r²SCAN+rVV10//rev-vdW-DF2 run on the reaction Ni(acac)2* → Ni(CH3C(O)CC(CH3)O)(acac)* + H* on Al/Ni-terminated NiAl(110) precovered with 12.2 Al per nm², 1.64 nm² cell, acac: acetylacetonate (remark: the same calculation in rev-vdW-DF2 missed its lab check on clean surfaces' barriers; it binds differently on the clean surface) finished: ΔE_a,app (covered − clean), with gas-phase reference states = -1.98 eV
PBE0-D3(BJ)//ωB97X-D3(BJ) run on gaseous [MgBr2]2, name: magnesium dibromide dimer finished: vertical ionisation energy (VIE) = 9.65 eV
transition-state theory on r²SCAN+rVV10 run on amorphous-like RuO2 layer on Ru(0001) with 3.8 surface OH per nm² (modelling Ru's native oxide), reaction O-H* + MoOCl4 → O-MoOCl3* + HCl, 1.57 nm² periodic slab, gas held at 10 Pa (remark: this method missed its lab check on sticking probabilities; includes a rearrangement of the surface; its electronic state is in doubt; one patch of a glass that a learned potential made; other bonds change too; with estimated vibrations) finished: Arrhenius activation energy for reaction from the adsorbed state (250 °C) = 0.86 eV, log10 of the prefactor of the reaction from the adsorbed state in s⁻¹ at 250 °C = 13.1, common logarithm of the forward reaction rate coefficient (per second, from the adsorbed state) at 250 °C = 4.9
RPBE//rev-vdW-DF2 run on MoOF2(a) → MoOF(a) + F(a) on the Mo(111) facet finished: activation energy (E_a) relative to the adsorbed reactant state = 0.13 eV
rev-vdW-DF2 run on elementary step CNH* + * → NH* + C* on Ru(0001) finished: TS C···N distance (bond cleavage) = 1.86 Å, ν‡ (magnitude of the imaginary frequency, fixed slab) = 357 cm^-1, total net Bader charge of the adsorbed species in the TS geometry = -0.99 e, ZPE correction to the forward barrier = -0.05 eV
r²SCAN+rVV10 run on Zn+Nb co-substituted rocksalt GaN (cation-site fractions: 4.17% Zn, 2.08% Nb), fully relaxed, single Ga45Zn2NbN48 SQS finished: volume per cation = 18.82 Å^3
r2SCAN run on amorphous phase of In-Ga-Zn-O with 1:2:1 cation stoichiometry, O atom (bonded to 1 In, 1 Ga and 2 Zn; 3.45 Å from the defect) at interstitial H (charge -1; as H on metal; nearest metals Ga at 1.7 Å, Zn at 1.7 Å, Ga at 2.5 Å, Zn at 2.7 Å and Ga at 3.0 Å) (remark: such values missed their lab check; a learned potential made the glass; usually not the lowest form at this charge; includes a lasting rearrangement of the glass) finished: ¹⁷O NMR quadrupolar coupling parameter C_Q = -4.06 MHz, electric-field-gradient (EFG) asymmetry η = 0.23
r²SCAN ΔSCF on r²SCAN+rVV10 geometries run on amorphous Si3N4 with 4.3 NH2 and 4.3 NH per nm², C atom (bonded to 3 H and C; one of 3 alike) of intact adsorbed GaEt3, coverage 0.86 per nm² (remark: not checked against measurements; one small patch, and a learned potential made the glass; the surface is metastable, as it has a lower form) finished: C 1s BE shift from TEGa vapor (reference atom: C bonded to 3 H and C) = -1.67 eV, initial-state part of the C 1s shift (relative to C bonded to 3 H and C in gaseous GaEt3) = -0.75 eV, final-state (screening) part of the C 1s shift (relative to C bonded to 3 H and C in gaseous GaEt3) = -0.92 eV
detailed balance with unit sticking on RPBE//rev-vdW-DF2 run on AlH3(ads) on RuAl(100) with Al termination (remark: the same calculation in rev-vdW-DF2 missed its lab check on binding energies) finished: log10(k_des/s⁻¹) at 200 °C = -3.7, log10(k_des/s⁻¹) at 300 °C = -0.2, log10(k_des/s⁻¹) at 400 °C = 2.3
RPBE run on TiN (titanium nitride) (Fm-3m), uniaxial tension along [100] superimposed on a constant hydrostatic tensile stress of 2 GPa, other stress components relaxed, stress and strain relative to the hydrostatic state (remark: not checked against measurements; in r2SCAN an instability sets in before the peak) finished: ideal tensile strength (first maximum of the true stress) = 26.9 GPa, critical engineering strain ε_c at peak tensile stress = 12.5 %
PBEsol run on PdAl (P213), Al vacancy (remark: the same calculation in r2SCAN missed its lab check on diffusion in compounds) finished: E_mig = 1.03 eV, sum of defect formation energy and migration barrier, stoichiometric crystal at 300 °C = 2.98 eV
ωB97M-V//ωB97X-D3(BJ) run on pre-reaction complex of the gas-phase ligand exchange AlCl3 + Al(CH3)3 → Al(CH3)Cl2 + Al(CH3)2Cl, 2S+1 = 1 (remark: not checked against measurements) finished: H(298 K) − ΣH(free reactants, 298 K) = -52.2 kJ mol⁻¹